Calculated properties

Q: What does GGA-PBEsol give for CrCu2Pd in P4/mmm (on the lattice of CrPt2Pd)?
A: The net magnetization is 1.04 μB per atom.

Q: What does HSE12s give for C2CuN2S2 in P21/c?
A: The net magnetization is 0.14 μB per atom.